{"compound": "BeMoO₃", "space_group": "P2₁, no. 4", "method": "DFT (r2SCAN)", "density [g/cm³]": 5.41, "energy above competing phases [meV/atom]": 37, "cohesive energy [eV/atom]": 6.01, "states at Fermi level [per eV per atom]": 0.08}
{"compound": "ordered ZnSb₀.₅As₁.₅", "space_group": "P2₁/c, no. 14", "system": "spin-paired calculation", "method": "r2SCAN+rVV10", "density [g/cm³]": 5.33, "cohesive energy [eV/atom]": 2.73}
{"compound": "Bi2Sb3P3", "space_group": "P1", "method": "r2SCAN+rVV10", "volume [Å³/atom]": 28.3}
{"compound": "Cu₂MgGeSe₄", "space_group": "I-4, no. 82", "method": "r2SCAN+rVV10", "bulk modulus [GPa]": 65}
{"compound": "Y₂C₃Sb", "space_group": "R-3m, no. 166", "method": "r2SCAN+rVV10", "formation energy [eV/atom]": -0.43}
{"compound": "ZnGa(CN₂)N", "space_group": "Pmc2₁, no. 26", "method": "r2SCAN+rVV10", "formation energy [eV/atom]": -0.31}
{"compound": "FeScRuO₅", "space_group": "P2/m, no. 10", "method": "r2SCAN+U", "magnetic moment [μB/atom]": 0.00}
{"compound": "CrTh2N4", "space_group": "I4/mmm", "system": "(101) surface", "method": "DFT (r2SCAN)", "surface energy [J/m2]": 1.38}
{"compound": "Cs₃SiSe₃", "space_group": "C2/m, no. 12", "method": "DFT (r2SCAN)", "density [g/cm³]": 4.07, "energy above competing phases [meV/atom]": -4, "cohesive energy [eV/atom]": 3.30}
{"compound": "Al4BC", "space_group": "P3m1", "method": "DFT (r2SCAN)", "density [g/cm³]": 2.66, "energy above competing phases [meV/atom]": 241, "cohesive energy [eV/atom]": 4.62, "states at Fermi level [per eV per atom]": 0.15}
{"compound": "Mo₅O₁₂", "space_group": "Ia-3d, no. 230", "method": "r2SCAN+U", "largest atomic moment [μB]": 1.68, "magnetisation [T]": 0.00, "lead of parallel spins over the best other order [meV per magnetic atom]": -10.6}
{"compound": "Nb₆Si", "space_group": "Cmcm, no. 63", "method": "DFT (r2SCAN)", "volume [Å³/atom]": 17.6}